Computed values

compound & symmetry & case & method & remark & result \\
\hline
aluminum arsenide (AlAs) & - & iron atom occupying an aluminum lattice site (Fe$_\text{Al}$), neutral defect with 5 unpaired electrons, concentration 1 × 10²⁰ cm⁻³ & HSE06 (partly with r2SCAN force constants) + T-matrix and Boltzmann transport & the same calculation in r2SCAN missed its lab check; leaves out scattering by the defect's spin or reorientation & mean inverse phonon lifetime at 0.5 THz from the defect mass difference alone 0.0024 ns⁻¹; mean inverse phonon lifetime at 1 THz from the defect mass difference alone 0.045 ns⁻¹; mean inverse phonon lifetime at 1.5 THz from the defect mass difference alone 0.31 ns⁻¹; mean inverse phonon lifetime at 2 THz from the defect mass difference alone 1.8 ns⁻¹; mean inverse phonon lifetime at 3 THz from the defect mass difference alone 13 ns⁻¹; mean inverse phonon lifetime at 4 THz from the defect mass difference alone 7.7 ns⁻¹ \\
C & Fd-3m & O on C's site, charge -2, no free-carrier scattering, 1e20 defects/cm³ & HSE06 (partly with r2SCAN force constants) + T-matrix and Boltzmann transport & the same calculation in r2SCAN missed its lab check on dopants that give free carriers; from a small supercell, whose images affect the defect strongly & mean inverse phonon lifetime at 4 THz from the defect mass difference alone 0.0045 ns⁻¹; mean inverse phonon lifetime at 6 THz from the defect mass difference alone 0.025 ns⁻¹; mean inverse phonon lifetime at 8 THz from the defect mass difference alone 0.085 ns⁻¹; mean inverse phonon lifetime at 12 THz from the defect mass difference alone 0.60 ns⁻¹; mean inverse phonon lifetime at 16 THz from the defect mass difference alone 3.7 ns⁻¹; mean inverse phonon lifetime at 24 THz from the defect mass difference alone 10 ns⁻¹ \\
4H-silicon carbide & - & fluorine atom occupying a carbon lattice site (F$_\text{C}$), 4H polytype, hexagonal (h) C site, neutral, 1 unpaired electron, F relaxed off the site, 1e20 defects/cm³ & HSE06 (partly with r2SCAN force constants) + T-matrix and Boltzmann transport & the same calculation in r2SCAN missed its lab check; leaves out scattering by the defect's spin or reorientation; from a small supercell, whose images affect the defect strongly; rough, as a distortion around the defect is nearly unstable & mean inverse phonon lifetime at 2 THz from the defect mass difference alone 0.0044 ns⁻¹; mean inverse phonon lifetime at 3 THz from the defect mass difference alone 0.023 ns⁻¹; mean inverse phonon lifetime at 4 THz from the defect mass difference alone 0.075 ns⁻¹; mean inverse phonon lifetime at 6 THz from the defect mass difference alone 0.44 ns⁻¹; mean inverse phonon lifetime at 8 THz from the defect mass difference alone 2.5 ns⁻¹; mean inverse phonon lifetime at 12 THz from the defect mass difference alone 2.6 ns⁻¹ \\
MgO & Fm-3m & Ga on Mg's site, charge +1, no free-carrier scattering, 1e20 defects/cm³ & HSE06 (partly with r2SCAN force constants) + T-matrix and Boltzmann transport & the same calculation in r2SCAN missed its lab check on dopants that give free carriers & mean inverse phonon lifetime at 2 THz from the defect mass difference alone 0.40 ns⁻¹; mean inverse phonon lifetime at 3 THz from the defect mass difference alone 3.1 ns⁻¹; mean inverse phonon lifetime at 4 THz from the defect mass difference alone 20 ns⁻¹; mean inverse phonon lifetime at 6 THz from the defect mass difference alone 170 ns⁻¹; mean inverse phonon lifetime at 8 THz from the defect mass difference alone 35 ns⁻¹; mean inverse phonon lifetime at 12 THz from the defect mass difference alone 19 ns⁻¹ \\
zinc-blende BP & F-43m & W on B's site, charge +1, 2 unpaired electrons, no free-carrier scattering, 1e20 defects/cm³ & PBEsol (partly with r2SCAN force constants) + T-matrix and Boltzmann transport & the same calculation in r2SCAN missed its lab check on dopants that give free carriers; leaves out scattering by the defect's spin or reorientation; from a small supercell, whose images affect the defect strongly & mean inverse phonon lifetime at 1.5 THz from the defect mass difference alone 1.7 ns⁻¹; mean inverse phonon lifetime at 2 THz from the defect mass difference alone 7.9 ns⁻¹; mean inverse phonon lifetime at 3 THz from the defect mass difference alone 220 ns⁻¹; mean inverse phonon lifetime at 4 THz from the defect mass difference alone 470 ns⁻¹; mean inverse phonon lifetime at 6 THz from the defect mass difference alone 66 ns⁻¹; mean inverse phonon lifetime at 8 THz from the defect mass difference alone 66 ns⁻¹ \\
sapphire (aluminum oxide) & - & nitrogen atom occupying an oxygen lattice site (N$_\text{O}$), charge-neutral paramagnetic centers with 1 unpaired electron, N$_{def}$ = 1×10^20 cm^-3 & PBEsol (partly with r2SCAN force constants) + T-matrix and Boltzmann transport & the same calculation in r2SCAN missed its lab check; leaves out scattering by the defect's spin or reorientation & mean inverse phonon lifetime at 2 THz from the defect mass difference alone 0.00042 ns⁻¹; mean inverse phonon lifetime at 3 THz from the defect mass difference alone 0.0021 ns⁻¹; mean inverse phonon lifetime at 4 THz from the defect mass difference alone 0.0067 ns⁻¹; mean inverse phonon lifetime at 6 THz from the defect mass difference alone 0.037 ns⁻¹; mean inverse phonon lifetime at 8 THz from the defect mass difference alone 0.083 ns⁻¹; mean inverse phonon lifetime at 12 THz from the defect mass difference alone 2.4 ns⁻¹ \\
zinc-blende InP & F-43m & Au on In's site, charge -2, no free-carrier scattering, 1e20 defects/cm³ & r2SCAN + T-matrix and Boltzmann transport & this method missed its lab check on dopants that give free carriers & mean inverse phonon lifetime at 0.5 THz from the defect mass difference alone 0.029 ns⁻¹; mean inverse phonon lifetime at 1 THz from the defect mass difference alone 0.91 ns⁻¹; mean inverse phonon lifetime at 1.5 THz from the defect mass difference alone 24 ns⁻¹; mean inverse phonon lifetime at 2 THz from the defect mass difference alone 23 ns⁻¹; mean inverse phonon lifetime at 3 THz from the defect mass difference alone 13 ns⁻¹ \\
wurtzite ZnO & P63mc & Se on O's site, neutral, 1e20 defects/cm³ & HSE06 (partly with r2SCAN force constants) + T-matrix and Boltzmann transport & the same calculation in r2SCAN missed its lab check; the longest shear waves are probably too slow & mean inverse phonon lifetime at 0.5 THz from the defect mass difference alone 0.010 ns⁻¹; mean inverse phonon lifetime at 1 THz from the defect mass difference alone 0.16 ns⁻¹ \\